Simulation summary

[B3LYP-D4/C-PCM with no outer waters] [Al(C6H4O2)3]³⁻ in aqueous solution, octahedral, singlet, ligand bound by 6 phenolic O; ligand, in any protonation state: catecholate: zero-point energy = 685.9 kJ/mol, coordination number of Al = 6
[B3LYP-D4/C-PCM with no outer waters] [Ba(C2O4)(H2O)8] in water, tricapped trigonal prismatic, singlet, ligand bound by 1 carboxyl O; ligand, in any protonation state: oxalate: zero-point energy = 559.5 kJ/mol